Computed values

Compound, Space group, Functional, DOS at the Fermi level (SOC included) [per eV per atom]
GaHf2Zr, P4/mmm, r2SCAN, 0.76